First-principles data

Within HSEsol, KAuS3 in C2/c is found to have a calculated smallest direct gap of 2.919 eV.